Simulation summary

[PBEsol] Mn4GeS8, (001) film, about 14 Å thick (on the ordered crystal's own axes): density of states within about 0.2 eV of the Fermi energy = 0.410 states/eV per atom, spin polarization near E_F = 55.31 %, maximum spin magnetic moment on a single atom = 1.375 μB
[optB86b-vdW] Mo3Ta2 (I4/mmm), molybdenum-site vanadium (14-fold site), 1 in 15 (remark: doubtful: it includes the strain energy of another functional's geometry): ΔE_sub = 0.2 eV
[HSE06] Cu2CdSiS4 (Pmn21), Na substituting for Cd, 1 in 4 (remark: doubtful: it includes the strain energy of another functional's geometry): ΔE_sub = 0.2 eV
[PET-OMAD-S (machine-learned potential)] Zr6InC (R-3), (11-20) surface, 12.8 Å film: γ_surf = 1.6 J/m^2